Computed values

crystal	theory	remark	result
one Sr atom on defect-free freestanding single-layer 1H-MoS₂	rev-vdW-DF2 on r²SCAN+rVV10 geometries	not checked against measurements; assumes that the spin changes freely	trans-sheet penetration energy barrier measured from the deepest adsorption or binding site 7.56 eV
single Nb atom on Se-deficient freestanding monolayer GaSe, one Se atom removed from the top surface	RPBE on r²SCAN+rVV10 geometries	not checked against measurements; assumes that the spin changes freely; leaving the opening costs more	trans-sheet penetration energy barrier measured from the deepest adsorption or binding site 3.52 eV
one Re atom on free-standing monolayer 1H-MoS2 with O in place of both S atoms of one column	rev-vdW-DF2 on r²SCAN+rVV10 geometries	not checked against measurements	trans-sheet penetration energy barrier measured from the deepest adsorption or binding site 3.13 eV
Re/1H-WS₂ free-standing monolayer with a four-S vacancy cluster made of two adjacent empty columns (one Re atom)	RPBE on r²SCAN+rVV10 geometries	not checked against measurements; leaving the opening costs more; at its deepest site the atom has taken the place of one W, which it pushed off	trans-sheet penetration energy barrier measured from the deepest adsorption or binding site 1.88 eV
one C atom on free-standing pristine monolayer 1H-MoS2	r²SCAN+rVV10	r2SCAN+rVV10 missed the one such barrier measured; bonds of the sheet break open; only between two bound sites, not for getting free; a lower state that displaces an atom of the sheet isn't counted	E_pen from the most stable site 1.09 eV
Ru adatom on suspended graphene with a 5-7 tilt grain boundary (misorientation angle 21.8°)	HSE06+rVV10 on r²SCAN+rVV10 geometries	not checked against measurements	trans-sheet penetration energy barrier measured from the deepest adsorption or binding site 5.63 eV
one molybdenum atom on free-standing monolayer 1H-WS₂ with a vacancy of one tungsten and all its six sulfur neighbours	RPBE on r²SCAN+rVV10 geometries	not checked against measurements; the empty opening is metastable; assumes that the spin changes freely; leaving the opening costs more	trans-sheet penetration energy barrier measured from the deepest adsorption or binding site 0.27 eV
single Ga atom on free-standing monolayer 1H-MoSe₂ with a V_MoSe3 vacancy complex (one Mo and three neighbouring Se, cut from the upper face)	r²SCAN+rVV10	not checked against measurements; leaving the opening costs more	trans-sheet penetration energy barrier measured from the deepest adsorption or binding site 0.88 eV
one vanadium atom on an unsupported 1H-phase MoTe₂ monolayer with one tellurium vacancy on the upper side	r²SCAN+rVV10	not checked against measurements; the top is a crossing of two electronic states; assumes that the spin changes freely; leaving the opening costs more	trans-sheet penetration energy barrier measured from the deepest adsorption or binding site 2.55 eV
one Zr atom on free-standing graphene with a N-substituted C monovacancy (3 N atoms replacing the rim atoms)	RPBE on r²SCAN+rVV10 geometries	not checked against measurements; leaving the opening costs more	trans-sheet penetration energy barrier measured from the deepest adsorption or binding site 1.78 eV